DFT results

Task: estimate the r²SCAN on r²SCAN+rVV10 geometries result for an F atom (bonded to Mo; F-Mo 1.84 Å; one of 2 alike) of intact adsorbed MoF6 on monoclinic HfO2(001) hydroxylated to 7.6 bridged OH groups/nm² (coverage 0.95 per nm²) (remark: at best metastable, as a reacted form is lower).
Answer: ground-state QTAIM charge of F -0.54 e and initial-state F 1s CLS range over like atoms (max − min) 0.14 eV

Task: estimate the DFT-r2SCAN result for a Ga atom (bonded to 4 O; 3.72 Å from the defect) at interstitial H (charge -1; as a hydroxyl; nearest metals Zn at 2.6 Å, In at 2.7 Å, In at 3.0 Å, In at 3.1 Å and In at 3.1 Å) in amorphous multicomponent oxide with In, Ga and Zn cations in a mole ratio of 2:1:1 (remark: not checked against measurements; a learned potential made the glass; metals trap two of the electrons, and in HSE06 such forms are almost never as stable as charge +1; includes a lasting rearrangement of the glass; without the cell's charged background, about 0.2 eV higher per unit of positive charge; with the core hole its sign may differ).
Answer: initial-state Ga 1s core-level binding energy shift relative to the Ga average in the defect-free film -0.05 eV and Ga 1s binding energy shift in the initial-state approximation, relative to the same atom without the defect 0.09 eV

Q: What does DFT-PBEsol give for the band of the O-H stretch of hydrogen-bonded OH bonded to Si (the higher in wavenumber of 2 such; one mode per cell) at the reacting site before the step In-O-H* + HfCl4 → In-O-HfCl3* + HCl (earlier: InMe3 binds at O-H and loses Me as CH4, then H2O replaces the grafted group's Me with OH, releasing CH4 (twice)) on α-cristobalite SiO2(101) surface with 4.9 single silanol groups per nm² (1.6 nm² cell) (remark: not checked against measurements)?
A: The I_IR per cell (E ⊥ surface) is 240 km/mol.

Q: What does DFT-HSE06 give for a Si atom (bonded to 1 H at 1.68 Å, 3 Si at 2.33 to 2.34 Å and 1 Ge at 2.57 Å; bonded to the added H; 7.8 Å into the Si0.75Ge0.25 from the other interface) at interstitial H (charge -1; 7.8 Å into the Si0.75Ge0.25 from the interface) in a stack of fully strained Si0.75Ge0.25 epilayer on (001)-oriented silicon (remark: one small model of the interface)?
A: The ground-state intrinsic atomic orbital (IAO) charge on the silicon atom is 0.09 e.

Q: What does DFT-r2SCAN give for Be on In's site next to P on In's site in zinc-blende InP (F-43m) (charge +1, Cs symmetry, local vibrational mode: the 13th highest of 14 found about its light atoms, in a phonon gap) (remark: further local modes may be missing; the cell may be too small)?
A: The angle of the mode eigenvector to a ⟨110⟩ axis at the defect's phosphorus atom is 9 deg.

Task: estimate the r²SCAN+rVV10 result for the etch step (*N)SiF3 + HF(g) + H2O(g) → *NH + H2O(g) + SiF4(g) (HF breaking the last Si-N back bond, with H2O as the proton's relay; once the site has reacted with 2 HF) on β-Si3N4(0001) slab capped with 6.0 OH/nm² and 6.0 NH/nm² (1.50 nm² cell) (remark: not checked against measurements; the reference surface relaxed to a lower form; the surface is metastable, as it has a lower form).
Answer: ΔE (separated reactants → separated products) -0.74 eV, energy of reaction from infinitely separated reactants to surface-bound products prior to desorption -1.68 eV and energy cost of releasing both volatile products from the surface into the gas phase 0.95 eV

Task: estimate the DFT-HSE06 result for the (Be_Ga–Al_Ga) defect complex in monoclinic Ga2O3 (charge 0, spin 1/2, on the Ga site with 4 O at a mean 1.84 Å and the Ga site with 6 O at a mean 2.00 Å, about C1 symmetry, nucleus: O with 1 Be at 2.01 Å and 2 Ga at 2.08 Å, with the most spin).
Answer: isotropic part of the ¹⁷O hyperfine tensor -51.3 MHz, ¹⁷O anisotropic hfi parameter (A∥ − a)/2 -134 MHz, C_Q(¹⁷O) -14.2 MHz, asymmetry parameter of the electric-field-gradient (EFG) tensor 0.01, Voronoi atomic spin population ρ 0.919 electrons and local s-channel spin population (PAW-sphere projection) 0.013 electrons

Task: estimate the DFT-r2SCAN result for an O atom (bonded to 2 Ga and 2 Zn; 3.13 Å from the defect) at an O vacancy holding two H (charge +2; as one H on metal and a hydroxyl; the missing O was bonded to 1 Ga and 3 Zn; nearest metals Zn at 1.8 Å, Zn at 1.9 Å, Ga at 2.2 Å, Zn at 2.9 Å and Ga at 3.3 Å) in amorphous multicomponent oxide with In, Ga and Zn cations in a mole ratio of 1:3:2 (remark: such values missed their lab check; a learned potential made the glass).
Answer: ¹⁷O quadrupole coupling C_Q (eQV_zz/h) 3.33 MHz and EFG tensor asymmetry 0.19

Task: estimate the r²SCAN + one-dimensional multiphonon theory with HSE06 coupling result for the point defect Pb_Al in α-Al2O3 (R-3c) (net spin 1 μB at charge 0 and 0 μB at charge -1) (remark: other routes probably dominate; such values missed their lab check badly, and real capture can be far faster).
Answer: direct nonradiative multiphonon hole capture cross section at T = 300 K, initial charge state -1 3.8e-23 cm²

Task: estimate the DFT-r2SCAN result for the point defect S_O in HfO4Zr (Pc) (on the O site with 2 Hf + 2 Zr neighbours at a mean 2.19 Å, net spin 0 μB at charge +6 and 1 μB at charge +5) (remark: it has rearranged away from the named sites; one charge is never the lowest (negative U); an unsure charge correction; a lower structure may be missing; such values missed their lab check).
Answer: ΔE_rel at q = +6, initial geometry q = +5 2.19 eV, Huang–Rhys factor for lattice relaxation after the charge-state change +5 → +6, evaluated in charge state +6 38, effective phonon energy ħΩ in charge state +6, along the +6/+5 configuration coordinate 55 meV, ΔE_rel at q = +5, initial geometry q = +6 1.47 eV, Huang–Rhys factor for lattice relaxation after the charge-state change +6 → +5, evaluated in charge state +5 45 and effective phonon energy ħΩ in charge state +5, along the +6/+5 configuration coordinate 28 meV

Q: What does DFT-r2SCAN give for a Ga atom (bonded to 4 O; 2.40 Å from the defect) at interstitial H (charge -1; as H on metal; nearest metals Ga at 1.6 Å, Ga at 2.4 Å, Zn at 3.0 Å, Zn at 3.2 Å and Zn at 3.3 Å) in amorphous Ga-Zn-O with Ga:Zn = 1:2 (remark: not checked against measurements; a learned potential made the glass; usually not the lowest form at this charge; includes a lasting rearrangement of the glass; without the cell's charged background, about 0.2 eV higher per unit of positive charge; with the core hole its sign may differ)?
A: The initial-state Ga 1s core-level binding energy shift relative to the Ga average in the defect-free film is 0.19 eV and the Ga 1s binding energy shift in the initial-state approximation, relative to the same atom without the defect is 0.03 eV.

Q: What does RPBE//rev-vdW-DF2 give for the reaction NiCp(NO)(g) + 5/2 SiH2I2(g) → NiSi(s) + cyclo[CH(SiI3)CHCHCHCH](g) + 1/2 SiI2(g) + 1/2 I2(g) + NH3(g) + H2O(g) (remark: this method missed its lab check, putting depositions too far uphill)?
A: The ZPE-uncorrected reaction energy (electronic energies only) is -2.57 eV, the ΔG_rxn (200 °C, each gas at 1 bar) is -2.42 eV, the ΔG_rxn (300 °C, each gas at 1 bar) is -2.46 eV and the ΔG_rxn (400 °C, each gas at 1 bar) is -2.51 eV.